Calculated properties

[DFT-PBE] orthorhombic NiGe (space group No. 62), As_Ge defect, 1 out of 16: a-axis lattice constant = 5.360 Å, cell parameter along the b axis = 3.523 Å, c-axis length = 5.828 Å, ⟨dNN⟩ (dopant site, 6-fold coordination) = 2.425 Å, ΔV/V (per-atom volumes) = 0.197 %
[DFT-PBE] trigonal ordered Mg0.5Zn0.5Se (space group No. 156): formation energy per atom = -1.0 eV per atom
[DFT (LDA)] tetragonal MoSi2(001) slab, thickness t = 15.7 Å: vacuum work function = 4.7 eV; vs observed: MoSi2 (I4/mmm): work function 4.5 eV
[DFT-PBEsol] rhombohedral Li4NCl(11-20) slab (space group No. 166), thickness t = 5.4 Å: γ_surf = 0.6 J m⁻²
[HSE06@PBE] wurtzite GaAs(11-20) slab (space group No. 186), thickness t = 12.2 Å: theoretical smallest valence-to-conduction band gap at the same k-point = 1.552 eV; vs observed: bulk GaAs (cubic, F-43m): band gap 1.42 eV (direct)
[r2SCAN0] cubic Cs2PtCl6 (space group No. 225), Se_Cl defect, 1 out of 24: theoretical energy separation between the highest filled and lowest empty states = 2.660 eV, total magnetization of the cell = 1 μ_B, maximum local spin moment = 0.561 μ_B
[DFT-PBE] tetragonal ordered W0.5Mo0.5O3 (space group No. 99), N_O defect (next to 1 W), x_N = 16.7%: a-axis lattice constant = 5.359 Å, c-axis length = 4.067 Å, mean distance between the dopant and the closest atom = 1.813 Å, ΔV/V (per-atom volumes) = 1.043 %
[MACE-MPA-0 (machine-learned potential)] In2Al2As3Sb (space group Amm2): mean atomic volume = 28 Å3/atom
[DFT-PBE] rhombohedral ordered In0.5Al0.5P0.5As0.5(11-20) slab (space group No. 160), thickness t = 4.1 Å: average nearest-neighbor distance = 2.410 Å, film thickness (nucleus to nucleus) = 2.898 Å, min. internuclear distance = 2.312 Å
[DFT-PBE] In2GaAs3 (space group I-4m2), (100) surface, 8.4 Å film: VBM depth below vacuum = 4.8 eV
[DFT-PBE] cubic GeC7 (space group No. 215): mean atomic volume = 7 Å3/atom
[DFT-PBEsol] trigonal Cr2C (space group No. 164): theoretical band gap = 0.0 eV
[DFT-PBEsol] monoclinic Sb4SeS3I4 (space group No. 6): electron band mass = 0.40 m₀
[WC] hexagonal NbMoS4 (space group No. 187), Sb_S defect (next to 3 Nb), x_Sb = 25%: density of states within about 0.4 eV of the Fermi energy = 0.259 states/eV per atom
[DFT-PBEsol] cubic Na3TaS4 (space group No. 215), V_Ta^0 defect, periodic cell with 32 atoms (remark: doubtful: the run may have ended in a false, metastable or unconverged electronic or spin state): theoretical energy separation between the highest filled and lowest empty states = 0.000 eV
[DFT-PBE] tetragonal Sc2PCl3 (space group No. 123): single-crystal elastic constant C44 = 18.40 GPa, largest normal-mode wavenumber at the simulation cell's Brillouin-zone center = 272.0 cm^-1
[DFT-r2SCAN] ThSi2-type BaGe2(110) slab, thickness t = 8.4 Å (remark: doubtful: it includes the strain energy of another functional's geometry): γ_surf = 0.6 J m⁻²
[DFT-PBE] monoclinic ordered Pt2Ge0.5Si0.5 (space group No. 12), In_Si defect, 1 out of 4: density of states within about 0.4 eV of the Fermi energy = 0.298 states/eV per atom
[rev-vdW-DF2] monoclinic Hf2TiS3Se3 (space group No. 8), 2D slab, 1L: E_vac − E_CBM = 5.6 eV
[DFT-PBEsol] polar orthorhombic ZrO2(100) slab, thickness t = 7.9 Å: average nearest-neighbor distance = 2.019 Å, film thickness (nucleus to nucleus) = 7.161 Å, min. internuclear distance = 2.013 Å
[DFT-PBEsol] trigonal ScGe2InTe5 (space group No. 156): density of states within about 0.4 eV of the Fermi energy = 0.254 states/eV per atom
[DFT-PBEsol] orthorhombic BaH2(010) slab, thickness t = 6.2 Å: γ_surf = 0.5 J m⁻²
[DFT-PBE] trigonal Ti3CN2 (space group No. 164), O_N defect, 1 out of 8: energy of substitution = -1.7 eV
[PET-MAD-S 1.6 (machine-learned potential)] rhombohedral Ti2N(11-20) slab (space group No. 166), thickness t = 7.5 Å: γ_surf = 3.0 J m⁻²
[DFT-PBEsol] In2PAs (space group R3m), (11-20) surface, 4.2 Å film: theoretical band gap = 1.6 eV
[DFT-PBE] BaPbSO6 (space group F-43m), (110) surface, 5.9 Å film (remark: doubtful: the cells may differ in a second way, such as a distortion that only some of them made, so their differences needn't come from the stated change): vacuum work function = 4.0 eV
[DFT-PBE] monoclinic SnPtS4 (space group No. 10), 2D slab, 3-layer: VBM depth below vacuum = 6.0 eV
[CHGNet 0.3.0 (machine-learned potential)] orthorhombic ScGaO3(100) slab (space group No. 62), thickness t = 8.1 Å: γ_surf = 1.0 J m⁻²
[DFT-PBEsol] orthorhombic Ag2PdO2(010) slab (space group No. 71), thickness t = 9.1 Å (remark: doubtful: it includes the strain energy of another functional's geometry): γ_surf = 1.0 J m⁻²
[rSCAN] khatyrkite (Al2Cu), V_Cu^0 defect, periodic cell with 24 atoms: density of states within about 0.4 eV of the Fermi energy = 0.345 states/eV per atom
[DFT (LDA)] Hg3ZnSe2TeS (space group Pm): mean atomic volume = 27 Å3/atom
[DFT (LDA)] gamma-Ni, Zn_Ni defect, x_Zn = 3.7%: density of states within about 0.4 eV of the Fermi energy = 1.511 states/eV per atom, spin polarization P close to the Fermi level = -55.22 %, total magnetization of the cell = 14.59 μ_B, maximum local spin moment = 0.600 μ_B